Simulation summary

Pm on Y's site in Y3ScO6 (space group Ia-3) was studied in r²SCAN with HSE06 band edges (remark: 4f levels left out), where its transition level above valence band (0/-1) equals 5.04 eV, its transition level below conduction band (0/-1) equals 0.33 eV, its transition level above valence band (-1/-2) equals 5.21 eV and its transition level below conduction band (-1/-2) equals 0.15 eV. A F_{Se} center in GeSe2 (germanium(IV) selenide) (space group Fdd2, #43) (at (0.06, 0.13, 0.67) on the 16b Wyckoff position) was studied in DD-RSH-CAM, where its transition level above valence band (+1/0) equals 1.62 eV, its transition level below conduction band (+1/0) equals 1.39 eV, its transition level above valence band (0/-1) equals 1.89 eV and its transition level below conduction band (0/-1) equals 1.12 eV.